Calculated properties

α-titanous chloride, sheet, 2 layers; optB88-vdW; calculated energy gap 0.00 eV
PdNiGe2 (Pmn21), (100) surface plane, 7.0 Å film; DFT-PBEsol; electronic DOS in a window of about ±0.2 eV centered on the Fermi energy 0.459 states/eV per atom